Simulation summary

r²SCAN+rVV10 run on β-Si3N4(0001) with 6.0 OH and 6.0 NH per nm², etch step (*N)SiF3 + HCl(g) → *NH + SiClF3(g) (HCl breaking the last Si-N back bond; once the site has reacted with 2 HF), 1.50 nm² cell (remark: one edge is a state of the slab's back; the reference surface relaxed to a lower form; the surface is metastable, as it has a lower form) finished: slab valence band maximum (VBM) including surface states, relative to vacuum, before reaction = -6.73 eV, lowest unoccupied level of the slab relative to the vacuum level before reaction = -2.12 eV, slab HOMO energy vs. vacuum after reaction, with any gas-phase product removed = -6.43 eV, E_LUMO of the reacted slab (E_vac = 0, any gas product removed) = -1.79 eV
r²SCAN with a full core hole run on amorphous phase of In-Ga-Zn-O with 4:2:3 cation stoichiometry, O atom (neighbours Zn at 2.02 Å (which has 5 O), In at 2.09 Å (4 O), In at 2.32 Å (5 O), In at 2.33 Å (5 O); 2.53 Å from the defect) at an O vacancy (charge +2; the missing O was bonded to 1 In, 1 Ga and 1 Zn; nearest metals Zn at 2.1 Å, Ga at 2.4 Å, In at 2.5 Å, In at 3.0 Å and Zn at 3.0 Å), 1 eV smearing, energy calibration from the experimental ZnO peak position (remark: not checked against measurements; a learned potential made the glass) finished: O K-edge XAS peak cross-section (1st of 4 peaks) = 0.98 Mb, maximum cross-section σ_max of O K-edge absorption peak 2 of 4 = 0.65 Mb, peak absorption cross section σ_peak at the oxygen K edge (3rd peak out of 4) = 0.50 Mb, maximum cross-section of the 4th of 4 peaks in the O K-edge absorption spectrum = 0.47 Mb
HSE06-D3(BJ)//r²SCAN+rVV10 run on (10-10) LaCl3 surface, reaction La* + 3 Cl* + 2 NH3(g) → La vacancy + LaCl3(NH3)2(g) at a top La atom (originally bonded to 8 Cl), surface area of 1.96 nm² per cell (remark: not checked against measurements) finished: overall reaction energy, normalised to the number of atoms removed = 2.80 eV
B2GP-PLYP-D3(BJ)//ωB97X-D3(BJ) run on the gas-phase dissociative ionization e⁻ + RuH(CO) → RuH + CO⁺ + 2 e⁻ (remark: not checked against measurements) finished: thermochemical threshold Eth(0 K) = 16.40 eV
r²SCAN-D4/SMD//B3LYP-D4 run on wet-etch reaction in which aqueous F⁻ breaks the Ge-H bond of a Ge(GeH3)2(SiH3)-H cluster modeling SiGe, direct reaction in 1 M etchant without forming an adduct, 3 extra explicit solvent waters (remark: this method missed its lab check; the change with temperature is unreliable; ωB97M-V's barriers for Ge and SiGe are far above those from measured etch rates) finished: log10 of the pseudo-first-order Eyring rate constant per bond in s⁻¹ at 80 °C and 1 mol/L etchant = -11.9
transition-state theory on ωB97M-V//r²SCAN+rVV10 run on α-Al2O3 (0001), clean surface, etch step *AlCl + HCl(g) → *AlCl-Cl + H (on 1 O) (HCl splitting its H-Cl bond; once the site has reacted with 1 HCl), surface area of 1.37 nm² per cell (remark: not checked against measurements; a barrierless path may exist) finished: log10(rate/s⁻¹) per free site, from the gas at 1 Torr and 250 °C = 1.7, log10(rate/s⁻¹) per free site, from the gas at 1 Torr and 600 °C = 1.9, log10 k (k in s⁻¹) at 25 °C, starting from the adsorbed state = -1.6, log10 k (k in s⁻¹) at 250 °C, starting from the adsorbed state = 4.3, log10 k (k in s⁻¹) at 600 °C, starting from the adsorbed state = 7.5
r²SCAN+rVV10//rev-vdW-DF2 run on the reaction IrCp(CO)* → Ir(Cp)* + CO* on Al/Ir-terminated IrAl(110) (remark: the same calculation in rev-vdW-DF2 missed its lab check) finished: energy barrier for the surface reaction from the adsorbed initial state = 0.07 eV
rev-vdW-DF2//r²SCAN+rVV10 run on bare tungsten(110), reaction Hf(NMe2)4 → C8H23HfN4* + H* (by C-H scission; Hf(NMe2)4 = tetrakis(dimethylamido)hafnium) at a full inhibitor layer of methanesulfonic acid (bound by MeSO3H → CH3SO3* + ½ H2; 6.1 per nm²), A = 1.48 nm² per cell (remark: not checked against measurements; an inhibitor lifts off the surface, over an unknown barrier; an unconfirmed saddle; includes a rearrangement of the surface; the inhibitors move aside, over an unknown barrier) finished: TS energy relative to separated reactants = 0.60 eV, activation barrier from the adsorbed state = 1.26 eV, inhibitor-induced shift in transition-state energy (inhibited minus uninhibited surface, each at its best site) = 3.64 eV
r²SCAN-D4/SMD//B3LYP-D4 with no outer waters run on aqueous conversion of [Sn(C6H5N3)(OH)(H2O)2]⁺ (distorted seesaw, singlet, ligand bound by 1 ring N, protonated at ring N) to [Sn(C6H4N3)(H2O)3]⁺ (seesaw, singlet, ligand bound by 1 ring N), balanced by liquid water; ligand, in any protonation state: benzotriazole (remark: not checked against measurements) finished: standard free energy change ΔG° at 25 °C = 2.1 kJ/mol
DFT-r2SCAN run on amorphous phase of In-Ga-Zn-O with 1:3:6 cation stoichiometry, 13 O atoms (those within 4 Å of the defect) at an O vacancy (charge +2; the missing O was bonded to 4 Zn; nearest metals Zn at 2.2 Å, Zn at 2.3 Å, Zn at 2.5 Å, Zn at 2.6 Å and Zn at 2.7 Å) (remark: not checked against measurements; a learned potential made the glass; without the cell's charged background, about 0.2 eV higher per unit of positive charge) finished: average initial-state O 1s core-level binding energy shift relative to the same atoms in the defect-free structure = 0.32 eV
DFT-r2SCAN run on pyrite-type rhodium ditelluride, r2SCAN-relaxed structure finished: Fermi velocity averaged over the Fermi surface = 4.87 ×10⁵ m/s
ωB97M-V//ωB97X-D3(BJ) run on reaction SiCl3(OAc)⁺(g) → SiCl2(OAc)(g) + Cl⁺(g) (remark: not checked against measurements) finished: energy change on dissociation at 0 K = 7.63 eV
rev-vdW-DF2 run on conversion of adsorbed AlH(CH3)2Cl and adsorbed Rh(PF3)2 into adsorbed Rh(CH3)(PF3)2 and adsorbed AlH(CH3)Cl on Al/Rh-terminated RhAl(110) (remark: this method puts whole depositions too far uphill; a bond is so stretched that an adsorbate may be little more than its pieces) finished: reaction energy at infinite separation of the adsorbed species = 0.41 eV
RPBE//r²SCAN+rVV10 run on amorphous form of AlF3, reaction Al* + F* + SiCl4(g) → AlCl* + SiFCl3(g) at a top Al atom (originally bonded to 5 F), surface area of 1.39 nm² per cell (remark: not checked against measurements; one site of one small amorphous model) finished: ΔE_uptake of the ligand = -0.14 eV
rev-vdW-DF2 with HSE06 band edges run on cubic Sc2O3 (Ia-3), Cl on O's site, with the pure elements as reservoirs (remark: not converged with the cell's size; not checked against measurements) finished: defect formation enthalpy with the Fermi energy at midgap = 3.30 eV, ground-state defect charge for EF − EV = Eg/2 = 1 e
rev-vdW-DF2 run on SiCl2SiCl3* → SiCl3* + SiCl2* on Si-terminated C54-TiSi2(111) (remark: not checked against measurements) finished: reaction energy at infinite separation of the adsorbed species = -0.24 eV
a mean-field microkinetic model on RPBE//rev-vdW-DF2 (worse than guessing on published processes) run on thermal ALD of CoAl on Al/Co-terminated CoAl(110) from CoCp(CO)2, then AlH3(N(CH3)3), doses: 10 Pa for 2 s then 100 Pa for 10 s, with 5 s purges (remark: this model missed its lab check; the model has no sink for the precursor's carbon, so any that stays limits growth; the cycles deposit an excess of the co-reactant's metal, off the film's composition, with solid C favoured; the co-reactant alone keeps depositing its own metal) finished: net per-cycle Al growth at 400 °C = 1.1e+07 atoms/nm², net per-cycle Co growth at 400 °C = 0.30 atoms/nm²
DFT-PBEsol run on oxygen vacancy in a stack of a-Al2O3 between two TiN(001) electrodes, interface #2, 2.0 Å from the electrode's outermost atomic layer, first shell of 2 Al and 1 Ti, 8.6×10¹³/cm² (remark: one site in one model; not checked against measurements) finished: defect formation energy at the electrode Fermi level, referenced to O2 molecules = 5.62 eV, energy of O uptake by the electrode from this site onto an interior N site, the N relocating towards or into the interface (negative when downhill) = 6.79 eV, reaction energy for O scavenging from this site by an existing N vacancy in the electrode (negative = exothermic) = 1.32 eV, segregation energy of this site's O to the nearer interface (negative = segregation favored) = 1.89 eV
HSE06 (partly with r²SCAN force constants) + T-matrix and Boltzmann transport run on gallium arsenide, La on the Ga site (LaGa), charge q = 0, with off-site relaxation of La, n_def = 1×10²⁰ cm⁻³, T = 300 K, relaxation-time approx. (remark: the same calculation in r2SCAN missed its lab check; from a small supercell, whose images affect the defect strongly; rough, as an atom is too loosely held to be harmonic) finished: frequency below which phonons contribute 50% of κL = 2.1 THz, phonon mean free path (MFP) at which cumulative κ reaches 50% of the total = 68 nm
ωB97M-V//ωB97X-D3(BJ) run on gas-phase oxidative addition MoCp2 + SiH2Cl2 → MoH(SiHCl2)Cp2 (remark: this method missed its lab check on activation energies) finished: activation enthalpy ΔH‡ at 298 K for the triplet pathway from isolated reactants = 9.2 kJ/mol
r²SCAN + T-matrix and Boltzmann transport run on gallium phosphide, H on the P site (HP), charge state +2, off-center H, free-carrier scattering neglected (remark: this method missed its lab check on dopants that give free carriers; the defect's scattering is probably a little low; rough, as an atom is too loosely held to be harmonic) finished: lattice heat conductivity for 1 × 10¹⁷ defects per cubic centimetre at 300 K = 101 W/mK, phononic thermal conductivity at 300 K with 1 × 10¹⁸ defects per cubic centimeter = 87.1 W/mK, phonon thermal conductivity at 300 K and a defect density of 1 × 10¹⁹ cm⁻³ = 53.3 W/mK, lattice thermal conductivity (LTC) with 1 × 10^20 defects/cm^3 at T = 300 K = 24.3 W/mK
rev-vdW-DF2 run on NH2 on Ru(0001), in-plane cell area 1.02 nm² (remark: lies above a mixture of thinner and denser layers in rev-vdW-DF2) finished: E_f per adsorbate at 5.9 nm⁻² (average, referenced to NH3(g) and H2(g)) = -0.64 eV
DD-RSH-CAM run on 4H-silicon carbide, Ag in an interstitial position (Ag_{i}) (remark: a lower state may be missing; this method missed its lab check) finished: maximum stable charge state = 2 e, lowest stable charge state = 0.00 e
HSE06 on r²SCAN+rVV10 geometries run on freestanding (100)-oriented HfO2 thin film 4 cation layers thick, cut from the ferroelectric orthorhombic Pca2_1 phase, polar along c, each face carrying 2 H2O per 25 Å² surface cell (remark: not checked against measurements; sensitive to the arrangement of H; the k-mesh can miss a band edge) finished: electron affinity (EA) based on the bulk conduction band edge, averaged over the top and bottom surfaces = 0.46 eV